First-principles data

crystal & case & method & remark & ⁶⁷Zn NQCC (C_Q) [MHz] \\
\hline
gallium zinc oxide (amorphous, 1 Ga per 1 Zn) & Zn atom (bonded to 5 O; 2.66 Å from the defect) at an O vacancy holding two H (charge 0; as two H on metals; the missing O was bonded to 2 Ga and 1 Zn; nearest metals Ga at 1.8 Å, Ga at 1.9 Å, Zn at 2.4 Å, Zn at 2.6 Å and Ga at 3.4 Å) & HSE06 on r2SCAN geometries & such values missed their lab check; a learned potential made the glass; includes a lasting rearrangement of the glass & 23.5 \\